Computed values

| Formula | Case | Functional | Remark | C_Q (e²qQ/h) of ¹¹⁵In [MHz] |
|---|---|---|---|---|
| InGaZnO4 (amorphous, quench rate = 270 K/ps) | In atom (bonded to 6 O; 3.91 Å from the defect) at an O vacancy holding one H (charge +1; as H on metal; the missing O was bonded to 2 In and 1 Ga; nearest metals Ga at 1.9 Å, In at 2.1 Å, In at 2.5 Å, Ga at 3.5 Å and In at 3.5 Å) | LAK on r2SCAN geometries | such values missed their lab check, which had only other elements; a learned potential made the glass | 251 |